Simulation summary

H absorbed interstitially just under the (100) surface of Mo, the most weakly bound atom of an adsorbed layer of 10.1 H atoms/nm² (8 per cell), with the others left on the surface, most stable site up to 2.15 Å deep / rev-vdW-DF2 / frequency ν of the softest of the three localized H modes with the host held fixed 705 cm^-1 / vibrational wavenumber of H in the frozen host (intermediate mode of three) 1464 cm^-1 / H vibrational frequency (highest of three modes, frozen lattice) 1568 cm^-1